DFT results

| Compound | Symmetry | Case | Theory | Remark | Result |
|---|---|---|---|---|---|
| monoclinic HfO2 | - | In-vacancy pair (In_Hf–Vac_O), O sublattice position coordinated by 3 Hf atoms, mean separation 2.08 Å, total spin magnetization 0 μB (charge state -1), 1 μB (charge state -2) | r2SCAN | one charge would lose its carrier to a band; from an extrapolated curve; such values missed their lab check | Franck–Condon shift d_FC in charge state -2, from the geometry of charge state -1 0.72 eV; S_HR in charge state -2, from the geometry of charge state -1 19 |
| β-Si3N4 | - | native Si interstitial (Si_i), spin magnetic moments of 1 and 0 μB in charge states -3 and -4, respectively, metastable in charge state -3 | HISS | an unsure charge correction; such values missed their lab check | Franck–Condon shift d_FC in charge state -3, from the geometry of charge state -4 1.16 eV; S_HR in charge state -3, from the geometry of charge state -4 22; energy of the effective phonon mode at charge -3, 1D configuration coordinate for the -3/-4 transition 46 meV; Franck–Condon shift d_FC in charge state -4, from the geometry of charge state -3 1.07 eV; S_HR in charge state -4, from the geometry of charge state -3 20; energy of the effective phonon mode at charge -4, 1D configuration coordinate for the -3/-4 transition 48 meV |
| InGaZnO4 | P2/m, no. 10 | Zn vacancy defect (Vac_Zn), ordered cation arrangement, net magnetization 0 μB (q = 0), 1 μB (q = -1), local-minimum rather than ground-state structure for q = 0 | DD-r2SCAN | one charge is never the lowest (negative U); may be a broken-symmetry spin state; such values missed their lab check | Franck–Condon shift d_FC in charge state 0, from the geometry of charge state -1 1.00 eV; S_HR in charge state 0, from the geometry of charge state -1 32; energy of the effective phonon mode at charge 0, 1D configuration coordinate for the 0/-1 transition 26 meV; Franck–Condon shift d_FC in charge state -1, from the geometry of charge state 0 1.26 eV; S_HR in charge state -1, from the geometry of charge state 0 37; energy of the effective phonon mode at charge -1, 1D configuration coordinate for the 0/-1 transition 30 meV |
| diamond cubic Si | Fd-3m | Pt on Si's site next to interstitial H, net spin 0 μB at charge +1 and 1 μB at charge 0 | HISS | such values missed their lab check | Franck–Condon shift d_FC in charge state +1, from the geometry of charge state 0 0.19 eV; Franck–Condon shift d_FC in charge state 0, from the geometry of charge state +1 0.22 eV |